Simulation summary

We ran DFT (r2SCAN) on O substituting for S (site 2 of 2) in Y4AlS3 (space group Cmmm) (1 in 12) and found that its cell parameter a is 8.254 angstrom, its unit cell dimension b is 11.41 angstrom, its c lattice constant is 3.873 angstrom and its ΔV/V (per-atom volumes) is 0.392 %. We ran SevenNet-l3i5 (machine-learned potential) on La2SbO2 (space group I4/mmm, no. 139) and found that its volume per atom is 23.2 Å³/atom. We ran SevenNet-0 (machine-learned potential) on Mo6Cr7 (space group R-3m) and found that its single-crystal elastic constant C44 is 55.89 GPa, its isotropic Poisson ratio (VRH) is 0.405, its polycrystalline longitudinal sound velocity is 6.088 km/s, its S-wave velocity of the polycrystalline material is 2.433 km/s and its Debye temperature Θ_D from the average sound velocity is 342.7 K. When Co2Ni3 (space group R-3m, no. 166) is calculated with DFT (r2SCAN), the magnetic moment is 1.15 μB per atom. We ran DFT (r2SCAN) on Ag2Zn2Sn (space group P4/mbm, no. 127) and found that its formation energy from the elements is 0.10 eV atom⁻¹. We ran hybrid DFT (HSE06) on the (010) face of Cd3O2S (space group Cc, no. 9) (5.7 Å slab) and found that its calculated lowest direct bandgap is 2.481 eV. We ran hybrid DFT (HSE06) on the (100) face of V7Sn (space group I4/mmm, no. 139) (8.5 Å slab) and found that its calculated bandgap energy is 0.00 eV. When the (110) surface of CaSiN2 (space group I-42d) (9.2 Å film) is calculated with hybrid DFT (HSE06), the average nearest-neighbour interatomic distance is 1.870 angstrom, the film thickness measured between the outermost atomic centers is 8.085 angstrom and the separation of the closest pair of atoms is 1.637 angstrom. When the (010) surface of HfNb3C2N2 (space group Cm) (4.6 Å film) is calculated with PBEsol+DMFT, the largest persistent d-electron local moment in the paramagnet is 0.156 μ_B, the maximum instantaneous local moment of a d shell is 1.664 μ_B and the quasiparticle mass renormalization is 1.079. We ran SG4 on neutral Bi_Au (site 2 of 4) in Au8Cu4Bi (space group C2/m, no. 12) (simulation box of 26 atoms) and found that its density of states within about 0.4 eV of the Fermi energy is 0.363 states/eV per atom. We ran AM05 on a (100) film of YPdBC (slab thickness of about 9 Å, surface indexed in the ordered cell) and found that its density of states within about 0.2 eV of the Fermi energy is 0.227 states/eV per atom. We ran DFT (r2SCAN) on neutral V_Ti in CaIn2TiO6 (space group R3, no. 146) (40-atom host supercell, chemical potentials taken from the elemental phases) and found that its E_form is 16.28 eV. When a neutral W vacancy (site 1 of 3) in W3MoC2 (space group P2/m) (36-atom cell, from the pure elements) is calculated with mBEEF (remark: doubtful: it includes the strain energy of another functional's geometry), the E_form is 2.09 eV. We ran SOGGA on the (101) face of MgY8S4 (space group I4/m, no. 87) (7.3 Å slab) and found that its density of states within about 0.2 eV of the Fermi energy is 0.891 states/eV per atom. We ran MACE-MPA-0 (machine-learned potential) on neutral V_Pt (site 3 of 4) in Pt9Cu2In (space group P4/mmm, no. 123) (24-atom host supercell, chemical potentials taken from the elemental phases) and found that its E_form is 1.55 eV. When a neutral Ta vacancy in Ta2BP (space group P63/mmc) (32-atom cell, from the pure elements) is calculated with SevenNet-0 (machine-learned potential), the E_form is 3.67 eV.